Calculated properties

Compound  Space group  Case  Functional  Result
TiSiC2  P63mc, #186  Hf dopant on a Ti site (HfTi), 1 in 8  HSE03  calculated widest gap in the density of states around EF 1.713 eV; calculated occupied-unoccupied gap 1.713 eV
InAl5N6  R3, #146  neutral vacant Al site (VAl) (site 1 of 3), 24-atom cell  HSE03  calculated widest gap in the density of states around EF 1.661 eV; calculated occupied-unoccupied gap 0.241 eV; total magnetic moment per cell 3 μ_B; maximum local spin moment 0.536 μ_B